According to r2SCAN, an O atom (bonded to 1 In and 2 Ga; 2.89 Å from the defect) at interstitial H (charge -1; as a hydroxyl; nearest metals Ga at 2.5 Å, Ga at 2.7 Å, In at 2.8 Å, Ga at 3.2 Å and Zn at 3.2 Å) in amorphous form of InGaZnO₄ (remark: not checked against measurements; a learned potential made the glass; it may ionize in a larger cell; metals trap two of the electrons, and in HSE06 such forms are almost never as stable as charge +1; includes a lasting rearrangement of the glass; without the cell's charged background, about 0.2 eV higher per unit of positive charge; with the core hole its sign may differ) has an initial-state contribution to the O 1s binding energy shift from the average over O atoms in the defect-free film of 0.34 eV and a defect-induced initial-state shift in the O 1s binding energy of the same atom of 0.04 eV. At the r²SCAN on HSE06 geometries level, a vacancy of C next to a vacancy of Si in 4H-SiC (space group P63mc) (4H polytype, charge -1, spin 1/2, on the quasi-cubic site of C and the quasi-cubic site of Si, about Cs symmetry, nucleus: C with 3 Si at 1.82 to 1.84 Å, with the most spin) shows a local spin population from Voronoi analysis of 0.607 electrons. According to B2GP-PLYP-D3(BJ)//ωB97X-D3(BJ), the gas-phase ion-pair formation e⁻ + GaMe(iPr) → Ga(iPr)⁺ + CH3⁻ + e⁻ (remark: not checked against measurements) has a thermodynamic threshold energy at 0 K of 8.47 eV. According to r²SCAN on PBEsol geometries, randomly distributed Ni vacancies in nickel monosilicide (NiSi) (space group Pnma, orthorhombic) (3.1 per 100 lattice sites, or 6% of the Ni sites) has an estimated relative weight of Ni states in the Fermi-level PDOS of 79 % and an estimated relative weight of Si states in the Fermi-level PDOS of 21 %. At the r2SCAN level, an O atom (bonded to 4 In at 2.13 to 2.38 Å) in amorphous In-Ga-Zn-O (In:Ga:Zn = 2:1:1) (defect-free, quenched sample 7) (remark: such values missed their lab check; a learned potential made the glass; the sign means little, as η is near 1) shows a ¹⁷O quadrupole coupling constant (C_Q) of 0.87 MHz and an asymmetry ηQ of the quadrupole coupling tensor of 0.91. According to r²SCAN+rVV10, HfCp2Cl2 adsorbed on TiN(111), with a full layer of O in the places of the next N (coverage 1.08 per nm², intact) (remark: an idealized termination; a bond of the surface opens) has a surface distortion energy of 1.50 eV, an adsorbate distortion energy of 0.23 eV, an interaction energy of the strained adsorbate and surface in the distortion/interaction analysis of -2.58 eV and a nonlocal dispersion contribution to the adsorption energy of -0.54 eV. According to a mean-field microkinetic model on optB88-vdW//rev-vdW-DF2 (worse than guessing on published processes), thermal ALD of CoSi on Co/Si-terminated CoSi(100) from CoCl2, then SiCl4, then H2 (doses: 10 Pa for 2 s then 100 Pa for 10 s then 100 Pa for 10 s, with 5 s purges) (remark: this model missed its lab check; growth from the precursor alone may be false; some by-products' volatility is assumed; no growth of CoSi; that may be false, as this functional puts deposition too far uphill) has a net growth per cycle (GPC) of Co at 100 °C of 0.00 atoms/nm² and a net growth per cycle (GPC) of Si at 100 °C of 0.00 atoms/nm². According to transition-state theory on RPBE//r²SCAN+rVV10, the reaction OH* + MeSO3H → O3SMe* + H2O (surface group's replacement) on hydroxylated rutile SnO₂ (110) surface with terminal and bridging OH densities of 4.7 and 4.7 nm⁻² respectively (1.29 nm² cell) (remark: not checked against measurements; sensitive to the slab's thickness) has a base-10 logarithm of the rate constant (s⁻¹) at 300 °C, with an intermediate as the initial state of 5.7.